{"formula": "short-circuited TiN(111)/HfO₂(001)/TiN(111) capacitor with a polar Pca2_1 film and Ti-terminated electrodes", "case": "8 cation planes thick, rock-salt TiN strained to fit the film, abrupt single-domain model, polarization counted from cubic fluorite, with 1 O added for each outermost cation at its top interface", "xc": "RPBE on r2SCAN+rVV10 geometries", "remark": "not checked against measurements", "up-minus-down polarization difference in n-type SBH, averaged over both electrodes [eV]": -0.41, "net energy change on reversing the polarization from down to up [J/m^2]": -0.39}